Computed values

crystal & symmetry & case & theory & remark & dissociative adsorption barrier of gas-phase H2O (r2SCAN) [eV] \\
\hline
C3 Ga2 V4 & P63/mmc & (0001) facet & DFT-r2SCAN & on (0001), with the saddle 0.01 eV below the gas & 0.00 \\